Task: estimate the r²SCAN+D3(BJ) result for the titanium tin selenide Ti2SnSe6 (space group P-31m).
Answer: lattice parameter a 6.356 Å, c 6.041 Å, volumetric mass density 5.408 g/cm3, mean nearest-neighbour distance 2.586 Å, shortest Sn–X distance (X in the first shell) 2.693 Å and d_max from Sn to its first coordination shell 2.693 Å

Q: What does rVV10 give for TiZr3SSe7 (space group P3m1) (+2.4% equibiaxial strain in (0001))?
A: The mean atomic volume is 26 A^3/atom.

Q: What does PBEsol give for the radium oxide RaO (space group P6_3mc)?
A: The calculated lowest direct bandgap is 1.547 eV.

Q: What does optPBE-vdW give for AgCu4CoSn2 (space group Pmm2) (-2% biaxial strain in the (010) plane) (remark: doubtful)?
A: The DOS within ~0.2 eV of E_F is 0.606 states/eV per atom, the spin polarization P close to the Fermi level is -34.15 %, the largest single-site spin moment (m_max) is 0.800 μ_B and the energy relative to the unstrained structure is 5.599 meV atom⁻¹.

Task: estimate the HSE06 result for orthorhombic SrMoO3.
Answer: DOS within ~0.4 eV of E_F 0.304 states/eV per atom

Q: What does r2SCAN give for In2Al4As5Bi (space group P3m1)?
A: The elastic tensor component C33 is 135.2 GPa, the elastic tensor component C44 is 27.91 GPa, the VRH Poisson's ratio is 0.268, the aggregate compressional wave velocity V_P is 4.714 km/s, the polycrystalline transverse sound velocity is 2.655 km/s and the θ_D from elastic constants is 296.5 K.

Task: estimate the vdW-DF2 result for the Fe-Co-Pt compound Fe3Co4Pt3 (space group P3m1).
Answer: DOS within ~0.2 eV of E_F 1.164 states/eV per atom, spin polarization P close to the Fermi level -67.52 % and largest single-site spin moment (m_max) 2.765 μ_B

Task: estimate the PET-MAD-S 1.6 (machine-learned potential) result for the Ti-Pd-Au compound Ti2Pd3Au4 (space group C2/m).
Answer: lowest zone-centre optic mode frequency (negative when imaginary) 64.20 cm^-1

Q: What does r²SCAN+rVV10 give for the yttrium indium ruthenium oxide YInRu2O7 (space group Imma) (remark: not the ground state)?
A: The DOS within ~0.4 eV of E_F is 0.238 states/eV per atom, the spin polarization P close to the Fermi level is -94.98 % and the largest single-site spin moment (m_max) is 1.341 μ_B.

Q: What does r2SCAN give for Sc3AuO6 (space group P-1)?
A: The calculated band gap is 2.2 eV.

Task: estimate the r2SCAN result for LiCd2GaSe3S (space group P1).
Answer: enthalpy of formation -0.9 eV atom⁻¹

Q: What does PBEsol give for antiperovskite FeCo3N ([110] axis strained by +2.4%, remaining dimensions unchanged)?
A: The total magnetic moment per atom is 1.5 Bohr magnetons per atom.

Task: estimate the HSE06+D3 result for Hf2SnSSe5 (space group P3m1).
Answer: electron effective mass 0.43 m_0

Q: What does r2SCAN give for Hf4CuNi3Ge8 (space group I-42m)?
A: The mean atomic volume is 16 A^3/atom.

Task: estimate the LDA result for the Ag-Bi compound AgBi (space group Cmcm) (in the AgSn lattice).
Answer: calculated band gap 0.0 eV
As measured, unstrained AgBi (phase not stated) has a band gap of 0 eV (a metal, no gap).

Q: What does LDA give for Sn3GeTe4 (space group P2/c) (+3% uniaxial strain along [001])?
A: The R at 589 nm is 72.78 %, the index of refraction at 589 nm is 3.292, the optical constant k at λ = 589 nm is 5.472, the index of refraction at 193 nm is 1.363 and the optical constant k at λ = 193 nm is 1.890.